First-principles data

Q: What does harmonic transition-state theory on r2SCAN+rVV10//rev-vdW-DF2 give for the decomposition of surface-bound CH3CH2I to surface-bound CH2CH2I and H on Mo(110) with 2.7 coadsorbed CH2CHCH2 per nm² (1.12 nm² cell) (remark: the same calculation in rev-vdW-DF2 missed its lab check on clean surfaces' barriers; the barrier may be too high, as the path starts above the reactants' lowest state; the saddle is mainly another motion than the bond's breaking; further bonds break past the saddle)?
A: The log₁₀ of the forward rate constant kf (s⁻¹) at 200 °C is 9.0, the log₁₀ of the forward rate constant kf (s⁻¹) at 300 °C is 9.6, the log₁₀ of the forward rate constant kf (s⁻¹) at 400 °C is 10.0 and the common logarithm of the rate constant of the back reaction in s⁻¹ per site, at 300 °C and unit coverages is 9.3.

Task: estimate the r2SCAN on r2SCAN+rVV10 geometries result for the reaction Si-N + H2O → Si-OH + H-N of one molecule with one Si-N bond in amorphous phase of Hf2Si2O5N2 (mean over 3 typical bonds) (remark: barely checked against measurements; a learned potential made the glass; probably about 0.2 eV too low, to judge by coupled cluster on molecules; the search is unsure in glasses with a metal; many such bonds gave no path; at some sites the attacked bond doesn't fully break; at some sites a higher saddle may lie on the way).
Answer: transition-state energy relative to the gas-phase molecule and pristine glass 1.84 eV

Task: estimate the DFT-HSE06 result for the Si vacancy (V_Si) in 4H-silicon carbide (4H polytype, charge -2, spin 1, on the quasi-cubic site of Si, about Cs symmetry, nucleus: C with 3 Si at 1.83 Å, with the most spin) (remark: not fully relaxed).
Answer: carbon-13 contact hyperfine coupling 60.7 MHz, dipolar ¹³C hyperfine coupling constant T (A∥ = a_iso + 2T) 25.8 MHz, Voronoi atomic spin population ρ 0.595 electrons, l = 0 projected spin population in the atom's PAW sphere 0.027 electrons and p contribution to the site's PAW-sphere spin magnetisation 0.294 electrons

Task: estimate the harmonic transition-state theory on optB88-vdW//rev-vdW-DF2 result for the elementary step CHOH* + * → CH* + OH* on Co(0001) (remark: the same calculation in rev-vdW-DF2 missed its lab check on barriers).
Answer: log₁₀ of the forward rate constant kf (s⁻¹) at 200 °C 7.8, log₁₀ of the forward rate constant kf (s⁻¹) at 300 °C 8.7, log₁₀ of the forward rate constant kf (s⁻¹) at 400 °C 9.4 and common logarithm of the rate constant of the back reaction in s⁻¹ per site, at 300 °C and unit coverages -0.5

Q: What does PBEsol + Landauer transport give for the Σ11 (110) twist grain boundary in bcc Ta (remark: the same calculation in r2SCAN missed its lab check)?
A: The area-normalized resistance is 0.568 fΩ m², the electron reflection coefficient R (mean) is 50.0 % and the area-normalised Landauer conductance, G/A is 0.8793 ×10¹⁵ S/m².

Task: estimate the ωB97M-V//r2SCAN+rVV10 result for (cyclopentadienyl)tris(dimethylamido)hafnium adsorbed on a full inhibitor layer of (dimethylamino)trimethylsilane (bound by SiMe3(NMe2) + H* → SiC3H9* + C2H7N; 2.8 per nm²) on amorphous SiO2 with 4.1 OH per nm² (1.45 nm² cell) (remark: not checked against measurements; one patch of a glass that a learned potential made; the slab has a lower form).
Answer: molecular adsorption energy (negative if bound) -0.77 eV

Q: What does harmonic transition-state theory on r2SCAN+rVV10//rev-vdW-DF2 give for the reaction cyclo[C(C(C)(CH2))CHCHCCHCH]* → cyclo[C(C(C)(CH))CHCHCCHCH]* + H* on Ru(10-11) (remark: the same calculation in rev-vdW-DF2 missed its lab check on barriers)?
A: The log₁₀ of the forward rate constant kf (s⁻¹) at 200 °C is 6.1, the log₁₀ of the forward rate constant kf (s⁻¹) at 300 °C is 7.4, the log₁₀ of the forward rate constant kf (s⁻¹) at 400 °C is 8.3 and the common logarithm of the rate constant of the back reaction in s⁻¹ per site, at 300 °C and unit coverages is 5.3.

Q: What does B2GP-PLYP-D3(BJ)//ωB97X-D3(BJ) give for gaseous Ir(cod) (name: (1,5-cyclooctadiene)iridium) (remark: not checked against measurements)?
A: The ionisation energy (vertical) is 5.87 eV, the IP_ad is 5.78 eV, the VEA is 0.33 eV, the adiabatic electron affinity EA_ad is 0.43 eV and the vertical detachment energy (VDE) of the anion is 0.48 eV.

Task: estimate the r2SCAN ΔSCF result for the O atom (of those within 4 Å) whose 1s level changes most at an O vacancy holding one H (charge -1; with two electrons trapped on metals) in a-InZnO (In:Zn = 1:5) (remark: not checked against measurements; a learned potential made the glass; most sites may ionize in a larger cell; most sites are probably less stable than at charge +1).
Answer: 1σ spread of the O 1s core-level binding-energy shift over 5 sites 0.27 eV

Q: What does optB88-vdW//rev-vdW-DF2 give for *Sc(C2H5)I2 → *Sc(C2H4)I2 + *H on the Al/Sc-terminated Al3Sc(111) facet (remark: this method puts whole depositions too far uphill)?
A: The energy change of the surface reaction, each species adsorbed on its own is 0.11 eV.

Task: estimate the ωB97M-V//ωB97X-D3(BJ) result for the gas-phase abstraction Cu(iPr-amd) + Cl → Cu(CH3CH(CH3)NC(CH3)NC(CH3)CH3) + HCl (iPr-amd: N,N'-diisopropylacetamidinate) (remark: this method missed its lab check on transition metals' reaction enthalpies).
Answer: heat of reaction ΔH at 298 K -88.2 kJ mol⁻¹, Gibbs free energy change for the reaction at 100 °C and 1 bar -95.5 kJ mol⁻¹, Gibbs free energy change for the reaction at 200 °C and 1 bar -98.2 kJ mol⁻¹, Gibbs free energy change for the reaction at 300 °C and 1 bar -101.0 kJ mol⁻¹ and Gibbs free energy change for the reaction at 400 °C and 1 bar -103.8 kJ mol⁻¹

Task: estimate the r2SCAN+SOC result for tetragonal palladium(II) selenide in P4_2/m (r2SCAN structure) (remark: its Fermi surface is small, so slight doping could change this greatly; it has a gap, or nearly one, in some functional, so may be no metal).
Answer: Fermi velocity averaged over the Fermi surface 2.46 ×10⁵ m/s